Simulation summary

compound	space group	case	functional	result
ZrCuSiP	P4/nmm	substitutional zinc impurity at the copper site, 1 in 8	PBEsol	DOS near E_F (about ±0.4 eV) 0.236 states/eV per atom
Nb2GaC MAX phase	-	-	r2SCAN-L	DOS near E_F (about ±0.4 eV) 0.410 states/eV per atom
AuAgSb	F-43m	-	mBEEF	DOS near E_F (about ±0.4 eV) 0.326 states/eV per atom
Sr2Pt3PdSi4	P-4m2	neutral strontium-on-platinum antisite (4-fold site), 30-atom cell	HISS	DOS near E_F (about ±0.4 eV) 0.339 states/eV per atom
tetragonal CsO2	-	-	LDA	DOS near E_F (about ±0.4 eV) 1.482 states/eV per atom
D88 Ti5Si3	-	substitutional rhenium impurity at the silicon site, 1 in 12	r2SCAN+D3(BJ)-ATM	DOS near E_F (about ±0.4 eV) 0.712 states/eV per atom
PdCu3Ga3	P6_3/m	-	rev-vdW-DF2	DOS near E_F (about ±0.4 eV) 0.277 states/eV per atom
LaZrN2	R-3m	Mo substituting for Zr, 1 in 7	BEEF-vdW	DOS near E_F (about ±0.4 eV) 0.298 states/eV per atom
CaZnF5	C2/c	substitutional mercury impurity at the zinc site, 1 in 4	N12	DOS near E_F (about ±0.4 eV) 0.727 states/eV per atom
TiTaSn4	I4/mcm	substitutional zirconium impurity at the tantalum site, 1 in 4	r2SCAN	DOS near E_F (about ±0.4 eV) 0.627 states/eV per atom
ScIrCoIn	F-43m	neutral indium-on-scandium antisite, 32-atom cell	r2SCAN	DOS near E_F (about ±0.4 eV) 0.465 states/eV per atom
TaNbW2Se8	P3m1	neutral tungsten-site vacancy (site 1 of 2), 36-atom cell	rVV10	DOS near E_F (about ±0.4 eV) 0.652 states/eV per atom
MnV3Cr3Ru	Pmmm	-	PBEsol	DOS near E_F (about ±0.4 eV) 0.768 states/eV per atom; VRH shear modulus G 122.3 GPa; VRH-averaged elastic modulus E 318.0 GPa; maximum zone-centre vibrational frequency of the computational cell 332.9 cm-1; ν_VRH 0.300; polycrystalline longitudinal sound velocity 7.273 km/s
SrAg4Zn	P-6m2	substitutional palladium impurity at the silver site (8-fold site), 1 in 24	PBEsol	DOS near E_F (about ±0.4 eV) 0.407 states/eV per atom
ZrTiTa2Si8	C2	substitutional vanadium impurity at the tantalum site, 1 in 6	HSEsol	DOS near E_F (about ±0.4 eV) 0.332 states/eV per atom
CrB2	P6_3/mmc	neutral chromium-site vacancy, 48-atom cell	r2SCAN+rVV10	DOS near E_F (about ±0.4 eV) 0.331 states/eV per atom